Task: estimate the r²SCAN result for a Zn atom (neighbours O at 1.89, 2.08, 2.10 and 2.13 Å; nearest metal Zn at 3.02 Å; 4.87 Å from the defect) at an O vacancy (charge +1; the missing O was bonded to 2 In and 1 Zn; nearest metals In at 2.0 Å, In at 2.5 Å, Zn at 2.7 Å, Ga at 3.3 Å and In at 3.6 Å) in low-density amorphous structure of InGaZnO4 at 4.75 grams per cubic centimetre (remark: not checked against measurements; a learned potential made the glass; the isotropic part lacks core polarization; this form is never the stable one in HSE06).
Answer: isotropic ⁶⁷Zn hyperfine coupling 12.2 MHz, principal ⁶⁷Zn hyperfine value (smallest in size) 11.6 MHz, principal ⁶⁷Zn hyperfine value (middle in size) 11.8 MHz and principal ⁶⁷Zn hyperfine value (largest in size) 13.3 MHz

Q: What does r²SCAN give for the metal with the most spin at an O vacancy (charge +1) in amorphous In-Ga-Zn-O (In:Ga:Zn = 1:3:6) (remark: not checked against measurements; a learned potential made the glass; the isotropic part lacks core polarization; such forms are almost never the stable ones; some sites may ionize in a larger cell)?
A: The isotropic ⁶⁷Zn hyperfine coupling (mean over 10 sites where that is Zn) is 315 MHz, the isotropic ⁶⁷Zn hyperfine coupling (lowest of 10 sites where that is Zn) is 168 MHz, the isotropic ⁶⁷Zn hyperfine coupling (highest of 10 sites where that is Zn) is 497 MHz and the scatter (1σ) of the isotropic ⁶⁷Zn hyperfine coupling (over 10 sites where that is Zn) is 112 MHz.